At the DFT (PBE) level, K2AgBi (space group Cmcm, orthorhombic) (+0.75% [100] uniaxial strain) shows a mean electron mass of 0.16 electron masses. At the PBE+D3 level, Ge3SiO8 (space group R-3) shows a mean electron mass of 0.20 electron masses. According to DFT (PBEsol), cubic CsPbBr3 (space group Pm-3m, cubic) (shear strain of +4.5% between the [110] and [001] directions) (remark: doubtful: the result may have an error that comes from the set-up or the analysis) has a mean electron mass of 0.21 electron masses. According to r2SCAN meta-GGA, CdSiO3 (space group Imm2, orthorhombic) has a mean electron mass of 0.31 electron masses. At the r2SCAN+D3(BJ) level, Sn3S2Se4 (space group P3m1) (+1.5% uniaxial strain along [1-100]) shows a mean electron mass of 0.37 electron masses. At the RPBE level, ordered AlP0.5As0.5 (space group R3m, rhombohedral) shows a mean electron mass of 0.34 electron masses. According to DFT-LDA, a sheet of Bi2S3 (+6% uniaxial strain along a shortest lattice vector) has a mean electron mass of 0.13 electron masses. According to DFT (PBEsol), n = 3 Ruddlesden–Popper Sr4Ti3O10 (-1.6% [100] uniaxial strain) has a mean electron mass of 0.58 electron masses. According to vdW-DF, BVO4 (space group I-4, tetragonal) (-0.8% [110] uniaxial strain) (remark: doubtful) has a mean electron mass of 2.96 electron masses. At the DFT (PBEsol) level, Sr2ZrSnO6 (space group Pmm2, orthorhombic) shows a mean electron mass of 0.30 electron masses. At the TPSS level, Be2ZnF6 (space group C222) shows a mean electron mass of 0.80 electron masses. At the optB88-vdW level, Rb2PtC2 (space group P-3m1) (on the lattice of K2PtC2) shows a mean electron mass of 0.31 electron masses. At the DFT (PBEsol) level, TiSiC2 (space group P3m1, trigonal) (+3% (0001) biaxial strain, out-of-plane dimension fixed) shows a mean electron mass of 0.87 electron masses. At the DFT-LDA level, ordered PbHf0.5Ti0.5O3 (space group P4/mmm, tetragonal) (remark: doubtful) shows a mean electron mass of 0.70 electron masses. According to MS2, YScInN3 (space group C2/m, monoclinic) has a mean electron mass of 0.40 electron masses. At the rev-vdW-DF2 level, K2TaNbO6 (space group P4/mmm) (at 4 GPa) (remark: doubtful) shows a mean electron mass of 0.39 electron masses. According to rev-vdW-DF2, Sr2Ca2As2O (space group Cmm2) (+2% biaxial strain in the (100) plane, other dimensions held) has a mean electron mass of 0.29 electron masses. According to PBE+D3, ordered In0.4Ga0.4Al0.2P (space group R3m, rhombohedral) (P = 1.5 GPa) has a mean electron mass of 0.10 electron masses. At the r2SCAN meta-GGA level, VCoSi (space group F-43m, cubic) shows a mean electron mass of 0.38 electron masses. At the PBEsol+D3(BJ) level, RbPbI2Br (space group Pmmm) (at 6 GPa) shows a mean electron mass of 0.22 electron masses. At the DFT-LDA level, alpha-NaS (space group P-62m) (+1% biaxial strain in the (0001) plane) shows a mean electron mass of 0.36 electron masses. According to r2SCAN meta-GGA, PbSnS2 (space group P3m1, trigonal) has a mean electron mass of 0.54 electron masses. According to DFT (PBE), LaAl2BO6 (space group R32, rhombohedral) has a mean electron mass of 0.44 electron masses. At the PBE+D3(BJ) level, ordered HfS1.5Se0.5 (space group P3m1, trigonal) (+1.5% (0001) biaxial strain) shows a mean electron mass of 0.63 electron masses.